compound & symmetry & case & method & remark & net magnetic moment [μB/atom] \\
\hline
NaTmS2O8 & P21/m & (010) surface, 6.9 Å film & HISS & - & 0.17 \\
MnNi$_3$Ga & - & (110)-oriented film, ~8 Å thick, indexed on the ordered crystal's axes, outermost Ni replaced by Au & DFT (PBEsol) & - & 0.79 \\
Co4Pd5PtNi2 & P1 & - & DFT (PBEsol) & - & 0.89 \\
Sr$_2$Ca$_2$FePtO$_8$ & Amm2 & - & HSE06 hybrid DFT & - & 0.29 \\
Cr$_2$Pd$_5$Pt & I4/mmm & - & r2SCAN meta-GGA & not the ground state & 0.78 \\
Ta$_5$Mn$_4$Fe & P4/mmm & (110) face, 8.6 Å thick layer & HISS & - & 0.52 \\
Fe$_4$Ir & - & (110)-oriented film, approx. thickness: 9 Å, orientation: {310} (parent cubic basis), substitution: Ru for outermost Fe & DFT (PBEsol) & - & 1.71 \\
Fe$_5$Si & P$\bar{3}$m1 & - & PBEsol+SOC & - & 1.58 \\